Calculated properties

PBEsol with a finer k-mesh on r²SCAN+rVV10 geometries gives a shorted capacitor of polar (Pca21) ZrO2 (111) between Ru(0001) electrodes (6 cation planes thick, hcp Ru strained to fit the film, abrupt single-domain model, polarization counted from cubic fluorite, with 1 O removed for each outermost cation at its top interface, at the bottom electrode) (remark: the same calculation in r2SCAN+rVV10 missed its lab check; includes any change in the interface's bonding) a change in electron barrier height on polarisation reversal (pointing away from the electrode minus towards it) of -0.25 eV. r²SCAN+rVV10 gives the reaction Si-H + NH3 → Si-NH2 + H2 of one molecule with one Si-H bond in hydrogenated amorphous silicon (a-Si:H) containing 10% hydrogen (H12Si108 supercell) (at one 1.51 Å bond picked for a low product, with the attacked Si bonded to 1 H and 3 Si, and the leaving H to 1 Si, in the product) (remark: a learned potential made the glass) a r(Si_attacked–N_molecule) of 1.75 Å. r²SCAN molecular dynamics gives the recoil ejection of SiCl from the surface of H/Si(100)-(2×1) (1 H per dimer atom, then H → Cl at 1.7 nm⁻²) (SiCl recoiling as a unit along the outward normal, bound to the surface by 3 Si–Si bonds, its Si initially 1.95 Å below the uppermost atom, 1.18 nm² supercell at 0 K) (remark: this method missed its lab check on differences between elements' cohesive energies; may be off, as the trajectory didn't conserve energy well; the threshold for a recoil of one of its atoms alone could be quite different) a minimum recoil energy for ejection of 9.89 eV and a threshold recoil energy / frozen-atom removal energy of 1.57. GGA-PBEsol predicts that a cluster of 2 Sn atoms on Mo(110) precovered with 0.5 ML of O at threefold sites in a (2×1) pattern (minimum-energy configuration found, non-reacted with the surface) (remark: the same calculation in r2SCAN+rVV10 missed its lab check; the program warned about an electronic state) has an E_bind per atom, free-atom reference (positive = stable) of 3.72 eV. HSE06 on r²SCAN geometries gives a Ga atom (bonded to 5 O at 1.87 to 2.04 Å) in a-Ga2O3 (defect-free, melt-quenched sample 8) (remark: such values missed their lab check; a learned potential made the glass; the sign means little, as η is near 1) a gallium-71 quadrupolar coupling C_Q of 8.5 MHz. r²SCAN on HSE06 geometries gives a nearest-neighbor H_i–Hf_Al pair in alpha-Al2O3 (charge +1, spin 1/2, about C1 symmetry, nucleus: O with 4 Al at 1.88 to 2.00 Å and 1 H at 2.03 Å, 2.03 Å from the atom with the most spin, mean of 2 alike) (remark: this charge is never the stable one) a nuclear quadrupole coupling constant of ¹⁷O of 1.96 MHz and a Voronoi atomic spin population ρ of 0.049 electrons. PBEsol ΔSCF on r²SCAN+rVV10 geometries predicts that a surface Pd atom (bonded to H and 9 Pd; level with the adsorbate-free surface's top heavy atom; one of 6 alike) beside reacted SiH4 (split into SiH (on Pd) and 3 × H (on Pd)) on bare Pd(111) (coverage 0.95 per nm²) (remark: its lab check passed, but had no case like this; other products may be lower) has a Pd 3d5/2 core-level binding energy relative to E_F (calibrated against one experimental peak) of 335.06 eV and an E_B(Pd 3d5/2) − E_B(substrate Pd 3d5/2) of -0.03 eV. HSE06 on r²SCAN geometries predicts that a Ga atom (bonded to 5 O; 2.30 Å from the defect) at an O vacancy holding two H (charge +2; as one H on metal and a hydroxyl; the missing O was bonded to 2 Ga and 1 Zn; nearest metals Ga at 1.8 Å, Ga at 1.9 Å, Zn at 2.6 Å, Ga at 2.9 Å and Ga at 3.7 Å) in amorphous In-Ga-Zn oxide (In:Ga:Zn = 1:4:1) (remark: such values missed their lab check; a learned potential made the glass) has a gallium-71 quadrupolar coupling C_Q of 10.7 MHz. HSE gives the Hf_Ga defect in ZB AsGa (charge 0, spin 1/2, about D2 symmetry, nucleus: As with 4 Ga at 2.44 to 2.46 Å, 6.23 Å from the atom with the most spin, mean of 4 alike) (remark: the isotropic part lacks core polarization; in a test radical the isotropic part was over 25% off the all-electron value) a smallest-magnitude principal value of the ⁷⁵As hyperfine tensor of 12.4 MHz, a ⁷⁵As principal hyperfine coupling constant of intermediate magnitude of 12.9 MHz and a ⁷⁵As principal hyperfine coupling constant of largest magnitude of 16.3 MHz. r²SCAN+rVV10 gives a C atom (bonded to 2 H and 2 C) of intact adsorbed Si(nPr)(OMe)3 on clean TiN(100) (surface concentration Γ = 0.56 nm⁻²) a C-H bond distance of 1.10 Å, a minimum C–C bond length of 1.52 Å, a largest bonded C–C distance of 1.54 Å and a height relative to the topmost heavy atom of the surface before adsorption of 2.9 Å. LAK ΔSCF on r²SCAN geometries gives an O atom (neighbours Ga at 1.84 Å (which has 4 O), Ga at 1.90 Å (4 O), Ga at 1.90 Å (5 O)) in gallium zinc oxide (amorphous, 2 Ga per 1 Zn) (defect-free, melt-quenched sample 7) (remark: not checked against measurements; a learned potential made the glass) an O 1s chemical shift in binding energy, referenced to the average of all O sites in the defect-free film of 0.36 eV. r²SCAN on HSE06 geometries gives a nearest-neighbor Zn_Al–Hf_Al pair in 2H-AlN (charge -1, spin 1/2, about Cs symmetry, nucleus: N with 4 Al at 1.87 to 1.90 Å, 3.55 Å from the atom with the most spin) (remark: in a test radical the isotropic part was over 25% off the all-electron value) a ¹⁴N Fermi contact hyperfine constant of 27.5 MHz and a ¹⁴N dipolar HFCC A_dip (A∥ = A_iso + 2A_dip) of 1.64 MHz. rev-vdW-DF2 gives CF3CO_ads on rhodium (100) a minimum bond length from adsorbed-species oxygen to surface rhodium of 2.12 Å, a minimum bond length from adsorbed-species carbon to surface rhodium of 2.05 Å, a r(O–C) within the adsorbate of 1.36 Å, a C–C bond length in the adsorbate of 1.53 Å and a r(C–F) within the adsorbate of 1.35 Å. HSE06 on r²SCAN geometries predicts that an O atom (bonded to 2 In, 1 Ga and 1 Zn; 4.00 Å from the defect) at interstitial H (charge -1; as a hydroxyl; nearest metals Ga at 2.4 Å, Ga at 2.7 Å, Ga at 2.7 Å, Zn at 2.7 Å and Zn at 2.7 Å) in amorphous In-Ga-Zn oxide (In:Ga:Zn = 1:3:2) (remark: such values missed their lab check; a learned potential made the glass; metals trap two of the electrons, and in HSE06 such forms are almost never as stable as charge +1; includes a lasting rearrangement of the glass) has a ¹⁷O quadrupole coupling constant (C_Q) of -2.78 MHz. TASK on r²SCAN geometries gives S-doped GaP (F-43m, 3.9×10²⁰ cm⁻³, 1.56% of P sites substituted) (without spin-orbit coupling, periodic arrangement of neutral dopant atoms, undoped bulk r2SCAN cell dimensions) (remark: not checked against measurements; the sampled k-points may miss some valleys) a height of the Fermi level above the conduction band bottom in the undoped crystal with the same free-electron density and a uniform neutralising background of 0.147 eV. DD-PBE0 on HSE06 geometries gives a nearest-neighbor F_i–Ti_Zr pair in monoclinic O2Zr (charge -2, spin 1/2, about C1 symmetry, nucleus: Zr with 7 O at 2.03 to 2.33 Å, 3.74 Å from the atom with the most spin) (remark: not checked against measurements) a quadrupole interaction constant eQV_zz/h for zirconium-91 of -34.9 MHz. harmonic transition-state theory on rev-vdW-DF2 predicts that the reaction Si2H6* → SiH3SiH2* + H* on Si-terminated C54-TiSi2(111) precovered with 3.9 (Cp) per nm² (lateral cell area: 1.82 nm²) (remark: this method missed its lab check on clean surfaces' barriers; the layer has a lower arrangement that the search missed; the saddle has no imaginary mode on a rigid slab; getting through the layer probably has a higher barrier) has a lg(k_fwd/s⁻¹) at 200 °C of 3.6, a lg(k_fwd/s⁻¹) at 300 °C of 4.8, a lg(k_fwd/s⁻¹) at 400 °C of 5.6 and a log10 of the probability of reaction per impinging gas molecule at 300 °C, provided the layer does not block it of -8.0. GGA-PBEsol gives orthorhombic antipolar Hf0.25Zr0.75O2 (space group No. 61, Pbca) containing lanthanum on 6.25% of its cation sites and charge-balancing oxygen vacancies on 1.56% of its O sites (zero external stress, random alloy modelled by one Zr23Hf7La2O63 SQS) (remark: not checked against measurements) a ΔE vs. Pca2_1 of -6.2 meV per formula unit. rev-vdW-DF2 predicts that the reaction Al(dmap)* → Al* + dmap* on Al/Cu-terminated η2-CuAl(001) (axes b < c < a) (dmap: 1-dimethylamino-2-propoxide) (remark: DFT didn't follow the whole path) has a stretched Al-N bond length in the TS geometry (bond breaking) of 2.54 Å, an imaginary frequency of the transition state (magnitude, rigid slab) of 26 1/cm, a q_Bader(ads) at the TS of -0.64 e and a ZPE correction to the forward barrier of -0.06 eV. r²SCAN predicts that the N_O defect in C-type O3Sc2 (total spin moment of 1 μB in the +4 charge state and 2 μB in the +3 charge state, with a metastable structure in the +3 charge state) (remark: it has rearranged away from the named sites; one charge is never the lowest (negative U); a lower electronic state was found; such values missed their lab check) has a free-to-bound emission linewidth at 0 K (electron capture in charge state +4) of 0.51 eV and a PL band width W(0 K) for hole capture by the +3 state of 0.55 eV. TASK on r²SCAN geometries predicts that cubic ZnS (F-43m) with In/(In+Zn) = 1.56% (4.0×10²⁰ cm⁻³) (without spin-orbit coupling, periodic arrangement of neutral dopant atoms, undoped bulk r2SCAN cell dimensions) (remark: not checked against measurements) has an In contribution to the conduction band minimum of 18 % and an exchange splitting of the conduction band minimum (minority minus majority spin) of -0.297 eV. GGA-PBEsol predicts that the band of the symmetric C-H stretch of CH3 bonded to N (mixed with the symmetric C-H stretch of CH2 bonded to N and Ru; one mode per cell) at the reacting site after the step NMe2* → MeN=CH2* + H* (earlier: NMe2 is adsorbed alone) on bare Ru(0001) (1.0 nm² cell) (remark: not checked against measurements; the product may have lower forms) has an infrared intensity I_⊥ (per cell, field perpendicular to the surface plane) of 0.2 km/mol. r²SCAN gives an O atom (bonded to 1 Ga and 2 Zn; 3.36 Å from the defect) at an O vacancy (charge +2; the missing O was bonded to 3 Zn; nearest metals Zn at 2.1 Å, Zn at 2.7 Å, Zn at 2.7 Å, Ga at 3.2 Å and Zn at 3.3 Å) in gallium zinc oxide (amorphous, 1 Ga per 2 Zn) (remark: not checked against measurements; a learned potential made the glass; includes a lasting rearrangement of the glass; without the cell's charged background, about 0.2 eV higher per unit of positive charge; with the core hole its sign may differ) an initial-state O 1s binding energy relative to the average for oxygen in the defect-free film of -0.27 eV and an initial-state oxygen 1s core-electron binding energy minus that of the same atom without the defect of 0.28 eV. r²SCAN on r²SCAN+rVV10 geometries predicts that reacted BF3 (split into BF2 (on Hf and O) and F (on Hf)) on bare m-HfO2(001) surface (surface concentration Γ = 0.95 nm⁻²) (remark: the surface is metastable, as it has a lower form; other products may be lower) has an adsorbate-induced vacuum level shift relative to the adsorbate-free surface of 0.74 eV. PBEsol ΔSCF on r²SCAN+rVV10 geometries predicts that a Si atom (bonded to 4 F, and to N and Ta of the surface) of intact adsorbed SiF4 on clean (100) facet of the cubic polymorph of TaN (distorted structure) (surface concentration Γ = 0.65 nm⁻²) (remark: its lab check passed, but had no case like this; the thin slab distorts; the surface is metastable, as it has a lower form; partly dissociated, with a bond stretched by over 18%; the slab is probably too thin, so it may be 0.4 eV off) has a Si 2p3/2 core-level binding energy relative to E_F (calibrated against one experimental peak) of 102.44 eV. PBEsol ΔSCF on r²SCAN+rVV10 geometries predicts that an O atom (in a molecule with no bond to the surface; bonded to H and S; donating an H bond to O) of intact adsorbed MeSO3H on trimethylsilylated α-cristobalite SiO2(101) (2.4 OSiMe3/nm², 2.4 OH/nm²) (surface concentration Γ = 0.61 nm⁻²) (remark: not checked against measurements; one of several forms of this termination) has a core-level O 1s binding-energy shift (relative to O bonded to H and S in gaseous MeSO3H) of -1.85 eV. rev-vdW-DF2 on r²SCAN+rVV10 geometries gives the reaction La-O + HBr → La-Br + H-O of one molecule with one La-O bond in amorphous La2Si2O7 (at one 2.4 Å bond picked for a low transition state, with the attacked La bonded to 9 O, and the leaving O to 1 Si and 2 La at angles of 103° and 134° to the bond) (remark: the same calculation in r2SCAN+rVV10 missed its lab check on reaction energies; a learned potential made the glass; other bonds change too; the search is unsure in glasses with a metal; the molecule falls apart with no barrier; the attacked bond doesn't fully break) an energy of the product minus that of the free molecule plus the empty glass of -1.34 eV. LAK on r²SCAN geometries predicts that an In atom (bonded to 6 O; 2.78 Å from the defect) at an O vacancy (charge +2; the missing O was bonded to 4 In; nearest metals In at 2.2 Å, In at 2.6 Å, In at 2.7 Å, In at 2.8 Å and In at 3.6 Å) in amorphous In2O3 (remark: such values missed their lab check, which had only other elements; a learned potential made the glass; includes a lasting rearrangement of the glass) has a C_Q (e²qQ/h) of ¹¹⁵In of 180 MHz. r²SCAN gives an O atom (bonded to 3 Ga and 1 Zn; 3.44 Å from the defect) at an O vacancy (charge 0; the missing O was bonded to 1 Ga and 3 Zn; nearest metals Zn at 1.5 Å, Zn at 1.6 Å, Zn at 1.9 Å, Ga at 1.9 Å and Zn at 3.7 Å) in gallium zinc oxide (amorphous, 1 Ga per 1 Zn) (remark: not checked against measurements; a learned potential made the glass; with the core hole its sign may differ) an initial-state O 1s binding energy relative to the average for oxygen in the defect-free film of -0.11 eV and an initial-state oxygen 1s core-electron binding energy minus that of the same atom without the defect of 0.04 eV. DD-PBE0 on HSE06 geometries predicts that Cl on C's site next to Sc on Si's site in 4H-SiC (space group P63mc) (4H polytype, charge -1, spin 1/2, on the hexagonal site of C and the quasi-cubic site of Si, about C1 symmetry, nucleus: Si with 4 C at 1.88 to 1.89 Å and 1 Si at 2.63 Å, 2.63 Å from the atom with the most spin) has a Voronoi atomic spin population ρ of 0.058 electrons. PBE0-D3(BJ)/SMD//B3LYP-D4 with 12 explicit outer waters predicts that the conversion of [Sb(OH)6]⁻ by C6H6O2 into [Sb(C6H4O2)(OH)4]⁻ plus 2 H2O in aqueous solution (ligand, in any protonation state: catecholate) (remark: not checked against measurements, and ωB97M-V/SMD's mean absolute error on binding constants is 2.5 log units) has a log_10 K (25 °C) of 6.2. LAK on r²SCAN geometries gives an O atom (bonded to 1 Ga and 2 Zn; 2.88 Å from the defect) at an O vacancy holding two H (charge 0; as two H on metals; the missing O was bonded to 1 In and 3 Zn; nearest metals Zn at 1.8 Å, In at 1.9 Å, Zn at 2.0 Å, Zn at 3.2 Å and Zn at 3.2 Å) in a-InGaZnO4 (low density, 4.75 g/cc) (remark: such values missed their lab check; a learned potential made the glass; includes a lasting rearrangement of the glass) a ¹⁷O quadrupole coupling constant (C_Q) of 4.67 MHz.